{"formula": "Mg(HSO₄)₂", "sg": "P2₁/c", "xc": "DFT (r2SCAN)", "shear modulus [GPa]": 25.1, "modulus of elasticity [GPa]": 61.4, "Poisson's ratio": 0.23, "density [g/cc]": 2.48, "bulk modulus of elasticity [GPa]": 32.3, "elastic anisotropy index Aᵁ": 0.95}
{"formula": "CaNi₄Ga", "sg": "Cmmm", "xc": "DFT (r2SCAN)", "shear modulus [GPa]": 66.2, "modulus of elasticity [GPa]": 171, "Poisson's ratio": 0.29, "density [g/cc]": 6.87, "bulk modulus of elasticity [GPa]": 134, "elastic anisotropy index Aᵁ": 0.24}
{"formula": "Sc₇Fe₂Te₂", "sg": "Imm2", "xc": "DFT (r2SCAN)", "shear modulus [GPa]": 41.6, "modulus of elasticity [GPa]": 104, "Poisson's ratio": 0.25, "density [g/cc]": 4.70, "bulk modulus of elasticity [GPa]": 69.7, "elastic anisotropy index Aᵁ": 0.15}
{"formula": "MgIn₅Ga", "sg": "P4/mmm", "xc": "DFT (r2SCAN)", "shear modulus [GPa]": 6.8, "modulus of elasticity [GPa]": 19.5, "Poisson's ratio": 0.43, "density [g/cc]": 6.39, "bulk modulus of elasticity [GPa]": 43.3, "elastic anisotropy index Aᵁ": 1.9}
{"formula": "ZrTiAg", "sg": "I4mm", "xc": "DFT (r2SCAN)", "shear modulus [GPa]": 46.5, "modulus of elasticity [GPa]": 123, "Poisson's ratio": 0.32, "density [g/cc]": 7.14, "bulk modulus of elasticity [GPa]": 113, "elastic anisotropy index Aᵁ": 0.96}
{"formula": "V2Pd9Al", "sg": "P4/mmm", "xc": "DFT (r2SCAN)", "shear modulus [GPa]": 74.0, "modulus of elasticity [GPa]": 196, "Poisson's ratio": 0.32, "density [g/cc]": 10.4, "bulk modulus of elasticity [GPa]": 184, "elastic anisotropy index Aᵁ": 1.0}
{"formula": "WPdAu", "sg": "P4/nmm", "xc": "DFT (r2SCAN)", "shear modulus [GPa]": 44.0, "modulus of elasticity [GPa]": 123, "Poisson's ratio": 0.40, "density [g/cc]": 16.8, "bulk modulus of elasticity [GPa]": 200, "elastic anisotropy index Aᵁ": 3.3}
{"formula": "TaWIr2", "sg": "Pmma", "xc": "DFT (r2SCAN)", "shear modulus [GPa]": 153, "modulus of elasticity [GPa]": 397, "Poisson's ratio": 0.29, "density [g/cc]": 20.2, "bulk modulus of elasticity [GPa]": 322, "elastic anisotropy index Aᵁ": 0.76}